optB88-vdW//rev-vdW-DF2 run on elementary step cyclo[C(CHCH3)CHCHCHCH]* + O* -> cyclo[C(CHCH2)CHCHCHCH]* + OH* on the Ru(10-11) surface (remark: not checked against measurements) finished: ΔEr (each adsorbed species calculated separately) = 0.16 eV